First-principles data

| formula | case | functional | remark | shortest cell edge in the pseudocubic setting [angstrom] | intermediate pseudocubic lattice parameter [angstrom] | longest edge of the pseudocubic cell [angstrom] |
|---|---|---|---|---|---|---|
| t-phase ZrO2 (P42/nmc) with 12.5% Dy (cation-site basis) and 3.12% compensating O vacancies (O-site basis) | fully relaxed Zr28Dy4O62 supercell, one special quasi-random structure | DFT (r2SCAN) | not checked against measurements | 5.143 | 5.144 | 5.177 |